First-principles data

According to PBEsol ΔSCF on r2SCAN+rVV10 geometries, a C atom (in a molecule with no bond to the surface; bonded to 3 H and Si; one of 6 alike) of intact adsorbed SiMe3(NHSiMe3) on α-cristobalite SiO2(101) slab with single (Q3) silanols at a coverage of 4.9 nm⁻² (coverage 0.61 per nm²) (remark: its lab check passed, but had no case like this) has a core-level C 1s binding energy (from the vacuum level of the adsorbate-free surface, calibrated to one measured line) of 289.44 eV.